1. MgZnO2 (Pmc21) with F on 6.25% of the O sites (2.6×10²¹ cm⁻³), ordered alloy, periodic array of neutral dopants, site beside 2 Mg and 2 Zn, at the undoped r2SCAN lattice, site symmetry m: DFT-r2SCAN (remark: not checked against measurements; another form is close in energy, and other methods may prefer it) mean NN distance d_NN of F 2.137 angstrom, smallest first-neighbour distance around fluorine 1.993 angstrom, longest F nearest-neighbor bond length 2.278 angstrom, displacement of the F atom from its ideal lattice site 0.14 angstrom, average nearest-neighbor distance of the replaced atom in the undoped crystal 1.977 angstrom, mean lattice strain Δa/a on cell relaxation 0.683 %
2. pyridine adsorbed on chlorinated α-Al2O3(0001), with 5.1 terminal Cl and 5.1 bridging OH per nm², coverage 0.73 per nm², reacted: C5H6N (with H from the surface, unbound): rev-vdW-DF2//r²SCAN+rVV10 (remark: not checked against measurements; other products may be lower) E_ads for reactive adsorption from the gas phase (negative if exothermic) -1.73 eV
3. clean Cu(111) surface, N atom (bonded to 3 C and Al) of intact adsorbed AlH3(NEtMe2), θ = 1.14 nm⁻²: RPBE ΔSCF on r²SCAN+rVV10 geometries (remark: not checked against measurements; at best metastable, as a reacted form is lower; the hole is probably overscreened in this small cell) core-level N 1s binding-energy shift (relative to N bonded to 3 C and Al in gaseous AlH3(NEtMe2), after adding the adsorbate-free surface's work function) -0.36 eV
4. CH3OH coadsorbed with acac on Rh(211) (acac preadsorbed at 1.7 nm⁻²), 1.78 nm² cell, acac: acetylacetonate: optB88-vdW//rev-vdW-DF2 (remark: the same calculation in rev-vdW-DF2 missed its lab check on clean surfaces) E_ad (negative = bound) -1.11 eV
5. clean Pd(111) surface, O atom (in C5MoO5; bonded to C and Mo) of reacted Mo(CO)6 (split into C5MoO5 (on Pd) and CO (on Pd)), θ = 0.95 nm⁻²: r²SCAN on r²SCAN+rVV10 geometries (remark: other products may be lower) atoms-in-molecules (AIM) charge on O in the ground state -1.16 e, Bader charge of O with the core hole (hole charge included) -0.75 e, ΔN_Bader of the adsorbate (core-hole state minus ground state, overestimates charge transfer) 0.95
6. V_N defect in the interface region of HfO2 on GaN(0001), 0.9 Å into GaN from interface 2, N-polarity (000-1) face of GaN touching HfO2, 3 bonds to Ga and 1 to Hf: DFT-HSE06 (remark: one site in one model; a metastable level; this method missed its lab check) energy of the +1/0 transition level relative to the valence-band edge of GaN 2.87 eV, trap level (+1/0) below E_C of GaN 0.34 eV, ε(+1/0) − E_VBM, a-HfO2 3.54 eV, separation between the amorphous HfO2 conduction-band edge and the +1/0 trap level, E_C − E_t 2.01 eV, energy of the 0/-1 transition level relative to the valence-band edge of GaN 2.66 eV, trap level (0/-1) below E_C of GaN 0.55 eV
7. c-BAs, Er replacing B: DD-RSH-CAM minimum stable charge state 0.00 e
8. wurtzite BeO, boron at an interstitial site (B_i), +3 charge state, 1 × 10²⁰ defects per cm³, excluding phonon scattering by free carriers: HSE06 (partly with r²SCAN force constants) + T-matrix and Boltzmann transport (remark: the same calculation in r2SCAN missed its lab check on dopants that give free carriers; the defect's scattering is probably a little low) ⟨τ_ph-def⁻¹⟩ at 3 THz (IFC perturbation only) 0.73 ns⁻¹, ⟨τ_ph-def⁻¹⟩ at 4 THz (IFC perturbation only) 3.8 ns⁻¹, ⟨τ_ph-def⁻¹⟩ at 6 THz (IFC perturbation only) 73 ns⁻¹, ⟨τ_ph-def⁻¹⟩ at 8 THz (IFC perturbation only) 67 ns⁻¹, ⟨τ_ph-def⁻¹⟩ at 12 THz (IFC perturbation only) 180 ns⁻¹, ⟨τ_ph-def⁻¹⟩ at 16 THz (IFC perturbation only) 250 ns⁻¹
9. amorphous InGaZnO4 of low density (5.24 g/cm³), O atom (bonded to 1 Ga and 3 Zn; to 1 Ga and 2 Zn without the defect; 2.57 Å from the defect) at an O vacancy with one H 2.6 Å away (charge -1; as H on metal; the missing O was bonded to 2 In and 2 Zn; the metals nearest to the vacant site are In at 1.6 Å, In at 2.0 Å, Zn at 2.2 Å, Zn at 2.3 Å and Ga at 3.4 Å): HSE06 on r²SCAN geometries (remark: such values missed their lab check; a learned potential made the glass; metals trap two of the electrons, and in HSE06 such forms are almost never as stable as charge +1) nuclear quadrupole coupling constant C_Q of ¹⁷O 4.00 MHz
10. indium zinc oxide (amorphous, 1 In per 3 Zn), O atom (bonded to 2 In and 2 Zn; 3.30 Å from the defect) at interstitial H (charge -1; as H on metal; nearest metals Zn at 1.7 Å, Zn at 1.8 Å, Zn at 2.4 Å, Zn at 3.0 Å and Zn at 3.3 Å): LAK on r²SCAN geometries (remark: such values missed their lab check; a learned potential made the glass; it may ionize in a larger cell; usually not the lowest form at this charge) nuclear quadrupole coupling constant C_Q of ¹⁷O 2.02 MHz
11. beta-N4Si3, boron–germanium defect pair (B_Si–Ge_Si), charge 0, spin 1/2, about Cs symmetry, nucleus: Si with 4 N at 1.70 to 1.81 Å, 1.81 Å from the atom with the most spin: DFT-HSE06 (remark: the isotropic part lacks core polarization) ²⁹Si isotropic hyperfine coupling constant 25.5 MHz, ²⁹Si dipolar hyperfine coupling T (A∥ = a_iso + 2T) 0.31 MHz
12. HfO4Zr in Pc, no. 7, carbon at the oxygen position (C_O), polar orthorhombic phase, Hf and Zr in alternate (001) planes, charge +3, at a 4-fold site of O, C1 symmetry, local vibrational mode: the 2nd highest of 2, an asymmetric O-C-O stretch: PBEsol at r²SCAN's lattice (remark: its lab check passed, but had no case like this) harmonic frequency 1011 1/cm
13. N2 elimination from gaseous Cr(CO)5(N2)⁺ yielding Cr(CO)5⁺: ωB97M-V//ωB97X-D3(BJ) (remark: not checked against measurements; far from the other functionals; a ground state's spin is unsure) D(0 K) 0.81 eV
14. IrO2 in P4_2/mnm, no. 136, vanadium diffusion by exchange with a vacancy, substitutional on the Ir site, paired with V_Ir: DFT-r2SCAN (remark: not checked against measurements; activation energies built on it missed their lab check) activation energy for migration in three dimensions 5.21 eV, maximum saddle-point energy of the dopant-moving jumps, with the lowest dopant–vacancy pair as zero 3.73 eV
15. lanthanum-substituted HfO2 in the ferroelectric o-phase (Pca21) with a cation doping level of 12.5%, a compensating vacancy concentration of 3.12% of O sites and sequential dopant filling of adjacent (001) cation layers, fully relaxed Hf28La4O62 supercell: DFT-PBEsol (remark: not checked against measurements; the polar phase is strongly distorted) orientationally averaged ε_∞ 5.08
16. elementary step NH2NH* + * → NH2N* + H* on Pt(111): rev-vdW-DF2 d_TS(N-H), breaking bond 1.52 angstrom, ν_imag of the transition state (magnitude, slab frozen) 1087 1/cm, Bader charge on the adsorbate in the transition state (net) -0.04 e, ZPE correction to the forward barrier -0.19 eV
17. a parallel bilayer of CdI2-type ZnCl2 on HfS2 in AbC BcA stacking, sites lettered from the bottom, anions in capitals, strained to a common lattice: DFT (LDA) (remark: not checked against measurements) vacuum-aligned VBM (upper-side vacuum) -6.234 eV, E_CBM − E_vac (top side) -5.435 eV
18. gaseous Ge(OH)(acac), name: (acetylacetonato)(hydroxo)germanium: G0W0@ωB97X-D3(BJ)//ωB97X-D3(BJ) binding energy of the occupied level numbered 13 from the HOMO, degenerate sets counted once 16.8 eV, binding energy of the occupied level numbered 14 from the HOMO, degenerate sets counted once 17.0 eV, binding energy of the occupied level numbered 15 from the HOMO, degenerate sets counted once 19.3 eV, binding energy of the occupied level numbered 16 from the HOMO, degenerate sets counted once 19.7 eV
19. RhSi in Pnma, no. 62, silver interstitial migration, lattice constants ordered as b < a < c: PBEsol on r²SCAN geometries (remark: not checked against measurements) migration barrier E_m (∥ [010]) 0.74 eV, migration barrier within the (100) plane 1.38 eV, activation energy for migration in three dimensions 1.62 eV, transition-state solution energy of Ag, highest saddle, vs. elemental bulk Ag 4.83 eV, energy of the true interstitial relative to the lowest-energy configuration, in which it occupies a host site 0.74 eV, migration barrier for purely interstitial diffusion, without occupying a host lattice site 2.07 eV
20. first transition state of In-P bond breaking in the wet etching of InP by aqueous OH⁻ (cluster model In(OH)2(H2O)-PH2), 2 further explicit waters, etchant at 1 mol/L, hydrolysis; at this point: In-P breaks: B3LYP-D4/C-PCM distance between the central In and the leaving P 3.505 angstrom, magnitude of the imaginary frequency ν‡ 90 1/cm
21. Ge(100)(2×1) with 0.5 ML OH and 0.5 ML H paired on each dimer, with OH confined to one side of the row, Ga atom (in C2H6Ga; bonded to 2 C, and to 2 O of the surface) of the adsorbed product of the step O-H* + GaMe3 → O-GaMe2* + CH4, θ = 0.78 nm⁻²: r²SCAN ΔSCF on r²SCAN+rVV10 geometries (remark: its lab check passed, but had no case like this; its calibration, in a metal, may not carry over; the product may have lower forms) Ga 2p3/2 binding energy (referenced to the vacuum level of the adsorbate-free surface, calibrated to one measured line) 1121.56 eV
22. diamond cubic Si in Fd-3m, Sn on Si's site next to interstitial Ni, charge +1, spin 1/2, about Cs symmetry, nucleus: Sn with 4 Si at 2.51 to 2.66 Å and 1 Ni at 2.52 Å, part of the defect, 2.52 Å from the atom with the most spin: DFT-HSE06 (remark: sensitive to the k-mesh; the isotropic part lacks core polarization) ¹¹⁹Sn isotropic hyperfine parameter -51.4 MHz, A_dip(¹¹⁹Sn) (A∥ = A_iso + 2A_dip) -122 MHz
23. gaseous Zn(tBu), name: (tert-butyl)zinc: binary-encounter-Bethe (BEB) theory on G0W0 levels//ωB97X-D3(BJ) (remark: not checked against measurements) total electron-impact ionization cross section at 8 eV 0.222 Å², total electron-impact ionization cross section at 10 eV 0.725 Å², total electron-impact ionization cross section at 12 eV 1.40 Å², total electron-impact ionization cross section at 15 eV 3.00 Å², total electron-impact ionization cross section at 20 eV 6.30 Å², total electron-impact ionization cross section at 30 eV 10.9 Å²
24. Si–N bond cleavage by aqueous OH⁻ in the silicon nitride cluster model Si(NH2)2(OH)-NHSiH3, 4 additional explicit water molecules, 1 M etchant, associative mechanism: PBE0-D3(BJ)/SMD//B3LYP-D4 (remark: this method missed its lab check; ωB97M-V's Si-N barriers are far below those from measured etch rates) ΔG‡(25 °C, largest rise from reactants or any earlier minimum) 60.9 kJ mol⁻¹, log10 of the Eyring rate constant per bond (s⁻¹) at 25 °C and 1 M etchant 2.1
25. gas-phase ligand exchange Rh(EtCp)(CO)2 + AlCl3 → RhCl(CO)2 + Al(EtCp)Cl2: ωB97M-V//ωB97X-D3(BJ) (remark: not checked against measurements) enthalpy of reaction at 298 K 145.9 kJ mol⁻¹, free enthalpy of reaction Δ_rG at 100 °C and 1 bar 138.5 kJ mol⁻¹, free enthalpy of reaction Δ_rG at 200 °C and 1 bar 136.5 kJ mol⁻¹, free enthalpy of reaction Δ_rG at 300 °C and 1 bar 134.4 kJ mol⁻¹, free enthalpy of reaction Δ_rG at 400 °C and 1 bar 132.3 kJ mol⁻¹
26. gas-phase oxidative addition of CH3CH2I to Pt(CH2CHCH2)2 to form Pt(CH2CHCH2)2(C2H5)I: PBE0-D3(BJ)//ωB97X-D3(BJ) (remark: the same calculation in ωB97M-V missed its lab check on activation energies; backside and radical paths weren't searched) enthalpy of activation at 298 K (singlet pathway, from separated reactants) 120.5 kJ mol⁻¹
27. amorphous In-Ga-Zn-O (In:Ga:Zn = 1:3:2), O atom (bonded to 1 In, 2 Ga and 1 Zn; 2.54 Å from the defect) at interstitial H (charge -1; as H on metal; nearest metals Ga at 1.6 Å, Zn at 1.8 Å, Ga at 3.1 Å, In at 3.2 Å and Ga at 3.3 Å): LAK on r²SCAN geometries (remark: such values missed their lab check; a learned potential made the glass; usually not the lowest form at this charge) nuclear quadrupole coupling constant C_Q of ¹⁷O 1.35 MHz
28. Zn-Zr co-doped wurtzite GaN with 16.7% Zn and 16.7% Zr on the cation sites, (0001) epitaxial film, biaxial strain of -2%, alloy modelled by one Ga32Zn8Zr8N48 SQS, spatially uniform P reversal passing through hexagonal BN-like layers: HSE06 on r²SCAN+rVV10 geometries (remark: not checked against measurements) switching barrier E_b 458.2 meV per formula unit
29. substitutional N_Si near the interface of SiO2 with an Si(001) substrate, 1.4 Å into the Si from interface 2, at a site bonded to 4 Si, Fermi level at the VBM of Si, against N2 molecules and Si: HISS (remark: one site in one model; not checked against measurements) formation energy of the +1 charge state 0.53 eV, formation energy of the 0 charge state 0.79 eV, formation energy of the -1 charge state 2.05 eV
30. polar orthorhombic (Pca21) HfO2 with Sr on 3.12% of the cation sites and W on 3.12% of the cation sites, stress-free, one quasi-random Hf30SrWO64 cell, uniform polarization reversal through the tetragonal structure: DFT-r2SCAN (remark: the same calculation in r2SCAN+rVV10 missed its lab check; probably an upper bound; the tetragonal structure is distorted; real films switch at far lower fields) intrinsic coercive field from max. dE/dP along the path, forward switching 11.2 MV/cm, intrinsic coercive field for backward switching, from the steepest slope of the energy path 10.7 MV/cm
31. Mo3Si in Pm-3n, no. 223, zinc diffusion by exchange with a vacancy, substitutional on the Mo site, paired with V_Mo: optB86b-vdW on r²SCAN geometries (remark: not checked against measurements; an upper bound; activation energies built on it missed their lab check) activation energy for migration in three dimensions 2.39 eV, maximum saddle-point energy of the dopant-moving jumps, with the lowest dopant–vacancy pair as zero 1.04 eV
32. LiF(100), reaction Li* + F* + 2 PEt3(g) → Li vacancy + LiF(PEt3)2(g) at a top Li atom (originally bonded to 5 F), 1.18 nm² cell: rev-vdW-DF2//r²SCAN+rVV10 (remark: not checked against measurements) energy of the overall reaction per atom removed 2.45 eV